DFT results

compound & functional & remark & result \\
\hline
the gas-phase dissociative electron attachment e⁻ + B(CH2SiMe3)Cl2 → B(CH2SiMe3)Cl + Cl⁻ & ωB97M-V//ωB97X-D3(BJ) & not checked against measurements & 0 K thermochemical limit for the reaction 1.73 eV \\
gas-phase reaction Ge(OEt)4 + H2S → Ge(OEt)3(SH) + EtOH & PBE0-D3(BJ) & not checked against measurements & enthalpy of reaction at 298 K -10.6 kJ mol⁻¹; entropy of reaction at 298 K and 1 bar 39 J/(mol K) \\